First-principles data

Compound	Symmetry	System	Functional	Remark	Result
Mn1 Mo1 V2	P4/mmm	rhenium-on-manganese substitution, sublattice concentration 1/8	hybrid DFT (HSE06)	-	substitution energy -2.41 eV
ordered SrCuInSe₁.₅S₁.₅	Cm	-	hybrid DFT (HSE06)	doubtful: it includes the strain energy of another functional's geometry	energy of mixing from SrCuInS3 and SrCuInSe3 in the Cmcm structure 4.698 meV/atom
delta′-dititanium nitride (101)	I4₁/amd	14.9 Å thin film	DFT (LDA)	doubtful: it includes the strain energy of another functional's geometry	surface energy 2.82 J/m2
Sn2ZnO3	Pmmn	sheet, 1 layer	DFT (r2SCAN)	-	electron affinity 2.48 eV